Calculated properties

Q: What does HSE06 give for SiAl2C (R-3m, No. 166) (remark: doubtful: it includes the strain energy of another functional's geometry)?
A: The formation energy from the elements is 0.11 eV atom⁻¹.

Q: What does vdW-DF3-opt2 give for AlHg2Cu5 (I4/mmm, No. 139)?
A: The formation energy from the elements is 0.02 eV atom⁻¹.

Task: estimate the r2SCAN result for Zn5Cd3S6Se2 (P3m1, No. 156).
Answer: formation energy from the elements -0.85 eV atom⁻¹

Task: estimate the LDA result for Zn4Sn4Te3Se5 (Cmm2, No. 35) (remark: doubtful: it includes the strain energy of another functional's geometry).
Answer: formation energy from the elements -0.29 eV atom⁻¹

In experiments on PdTe (kotulskite, P63/mmc), the formation enthalpy is -37.7 kJ/mol (298.15 K).
Task: estimate the MS2 result for PdTe (palladium monotelluride) (P63mc, No. 186) (remark: doubtful: it relaxed to a cell whose proportions differ from the given one's by over 8%).
Answer: formation energy from the elements -0.13 eV atom⁻¹

Q: What does PBEsol give for BiIn2Au (R3m, No. 160)?
A: The formation energy from the elements is -0.06 eV atom⁻¹.

Task: estimate the SevenNet-l3i5 (machine-learned potential) result for TiZrS2 (Pmma, No. 51).
Answer: formation energy from the elements -1.47 eV atom⁻¹

Experimentally, SnAg3 (Pmmn) has a formation enthalpy of -16.7 kJ/mol, or -0.0433 eV/atom (ε, 298 K, nominal composition Ag0.744Sn0.256, tin solution calorimetry).
Task: estimate the RPA@r2SCAN result for orthorhombic SnAg3.
Answer: formation energy from the elements -0.01 eV atom⁻¹